Computed values

Within r2SCAN+D3(BJ), MoReS3Te (P3m1) (P = 3 GPa) is found to have a relative change in volume ΔV/V0 of -4.884 %.
Within HSE06, GeMoSi (P3212) (P = 3 GPa) is found to have a relative change in volume ΔV/V0 of -1.378 %.
Within r2SCAN+rVV10, Hf2SSe5Zr (P3m1) (P = 0.5 GPa) is found to have a relative change in volume ΔV/V0 of -1.588 %.
Within r²SCAN, V2S3 (divanadium trisulfide) (R-3c) (P = 6 GPa) is found to have a relative change in volume ΔV/V0 of -4.196 %.
Within r²SCAN, tetragonal iron hemiboride (I4/mcm) (P = 16 GPa) is found to have a relative change in volume ΔV/V0 of -5.787 %.
Within HSE06, RbScO2 (P63/mmc) (at 1.5 GPa) is found to have a relative change in volume ΔV/V0 of -1.389 %.
AgIn2NiPd (P3m1) (P = 8 GPa) was studied in r²SCAN, where its relative change in volume ΔV/V0 equals -6.002 %.
Within HSE06, LiO (dilithium peroxide) (P42/mnm) (P = 20 GPa) is found to have a relative change in volume ΔV/V0 of -25.88 %.
Mo3Se7TaTe (P3m1) (P = 3 GPa) was studied in r2SCAN+D3(BJ), where its relative change in volume ΔV/V0 equals -5.396 %.
Within r²SCAN, BaGa2In2 (I4/mmm) (P = 4 GPa) is found to have a relative change in volume ΔV/V0 of -6.869 %.
CNTiV (R3m) (P = 7.5 GPa) was studied in r²SCAN, where its relative change in volume ΔV/V0 equals -2.341 %.
chalcopyrite zinc silicon diarsenide (P = 1 GPa) was studied in r²SCAN, where its relative change in volume ΔV/V0 equals -1.250 %.